crystal  space group  case  functional  remark  result
NaSnTe$_2$  I4/mcm, #140  -  GGA-PBEsol  -  cell volume per atom 29.9 A^3/atom
AlInO$_3$  R3c, #161  -  LDA  doubtful: it includes the strain energy of another functional's geometry  formation enthalpy -2.67 eV per atom
Cd6S4SeTe  P3m1  -  PET-OMat-S (machine-learned potential)  -  elastic stiffness c44 13.50 GPa; isotropic Poisson ratio (VRH) 0.352; v$_L$ (polycrystal) 3.716 km/s; polycrystalline transverse sound velocity 1.778 km/s; Debye temperature from elastic wave velocities 195.2 K
COSe  R3m, #160  pressurized to 1 GPa  r²SCAN+D3(BJ)  -  cell volume per atom 20.7 A^3/atom
IrRu  P$\bar{3}$m1, #164  biaxially strained by -1% in the (0001) plane  r²SCAN  doubtful: the average over energy may be far from the value at the Fermi level itself, and can even change the other way  electronic DOS in a window of about ±0.2 eV centered on the Fermi energy 0.843 states/eV per atom
BaMoSe4  I41/a  -  optPBE-vdW  -  formation enthalpy -0.88 eV per atom
GaAlAsSb  P2/m  -  r²SCAN  -  D$_{calc}$ 4.578 g/cm^3; mean nearest-neighbour (NN) spacing 2.533 angstrom; a-axis length 7.285 angstrom; b 4.204 angstrom; c lattice constant 7.353 angstrom; conventional unit cell angle β 109.1 deg
C$_2$H$_5$N$_3$O$_3$  Cc, #9  pressurized to 3 GPa  rVV10  doubtful  orientationally averaged effective hole mass (harmonic average) 3.496 m_0